DFT (PBEsol) run on amorphous SiO2 with 4.1 OH per nm², band of the Si-O stretch of OH bonded to Si (mixed with the bend of OH bonded to Si; motion of the slab's own bonds; the higher in wavenumber of 2 such; 2 modes per cell) at the reacting site after the step O-H* + Si(nPr)(OMe)3 → O-Si(OMe)3* + C3H8, 1.5 nm² cell (remark: not checked against measurements; one small patch, and a learned potential made the glass; the product may have lower forms; rough, from few k-points) finished: sum of the two in-plane components of the infrared intensity per cell = 27 km/mol
rev-vdW-DF2 run on amorphous Si3N4 surface carrying 4.3 × 10¹⁴ NH2/cm² and 4.3 × 10¹⁴ NH/cm², band of the rock of NH2 bonded to Si (mixed with the Si-N stretch of NH2 bonded to Si; the lower in wavenumber of 2 such; 3 modes per cell) at the reacting site before the step N-H* + SiMe3(NMe2) → N-SiMe3* + HNMe2, 1.2 nm² surface cell (remark: not checked against measurements; one small patch, and a learned potential made the glass) finished: surface-normal component of the infrared intensity per cell = 42 km/mol
DFT (PBEsol) run on H/Si(110) (H-capped everywhere but the reacting site), band of the symmetric Si-H stretch of SiH3 bonded to Ge (one mode per cell) at the reacting site after the step Si2H6(g) → SiH3* + SiH3* (at two bonded surface atoms (bare Si and bare Ge)), 1.3 nm² surface cell (remark: not checked against measurements; the product may have lower forms; rough, from few k-points) finished: sum of the two in-plane components of the infrared intensity per cell = 4.1 km/mol
r²SCAN+rVV10 run on clean Si0.5Ge0.5(001) with the 2×1 reconstruction, band of the umbrella of SiH3 bonded to Si (one mode per cell) at the reacting site after the step Si2H6(g) → Si2H5* + H* (at the two atoms of one dimer (bare Si and bare Si)), 2.5 nm² surface cell (remark: not checked against measurements; the product may have lower forms) finished: surface-normal component of the infrared intensity per cell = 0.5 km/mol